Calculated properties

bare Rh(111) slab, surface Rh atom (bonded to H and 9 Rh; level with the adsorbate-free surface's top heavy atom; one of 3 alike) beside the adsorbed product of the step Et* → CH2=CH2* + H* (earlier: Et is adsorbed alone), adsorption density 1.01 nm⁻² / PBEsol ΔSCF on r2SCAN+rVV10 geometries (remark: the product may have lower forms) / Rh 3d5/2 core-level binding energy relative to E_F (calibrated against one experimental peak): 306.77 eV / Rh 3d5/2 chemical shift referenced to the substrate's own Rh 3d5/2 line: -0.45 eV